Calculated properties

Q: What does LAK give for neutral S$_{Te}$ (site 1 of 3) in a sheet of BiSb$_3$S$_3$Te$_3$ (20-atom cell) (remark: doubtful)?
A: The IP is 5.78 eV.